According to r2SCAN+rVV10, Hf2NbIn [P4/mmm] (substrate: Ni(001)) has a strain at the best simple match to Ni(001) of 1.1 %, a strain at the best match to Ni(001) that keeps its symmetry of 1.1 %, a strain at the best simple match to Ni(001) that keeps its symmetry of 1.1 % and a smallest cell that fits Ni(001) within 2% of 12 Å².